Experiment gives TiZnO3 (R-3) a density of 5.16 g/cm³.
Q: What does r2SCAN+rVV10 give for LiNbO3-type TiZnO3 in R3c?
A: The density is 5.26 g/cm³, the energy above competing phases is 25 meV/atom and the cohesive energy is 5.71 eV/atom.